Computed values

| compound | case | functional | net magnetization [μ_B/atom] |
|---|---|---|---|
| UNI | freestanding sheet | PBEsol+SOC | 0.5 |